Within r²SCAN, tantalum silver aluminum germanide (TaAg2Al2Ge) [I4/mmm] (lattice parameters set to TaNi2Al2Ge values) is found to have an average nearest-neighbor distance of 2.576 Å and a mean bond length between the Ag site and its 8 nearest neighbours of 2.581 Å.